Calculated properties

formula & symmetry & method & interband imaginary permittivity ε″ at 3 eV & interband imaginary permittivity ε″ at 5 eV \\
\hline
ThBi & Pm$\bar{3}$m & r2SCAN+rVV10 & 20 & 9.7 \\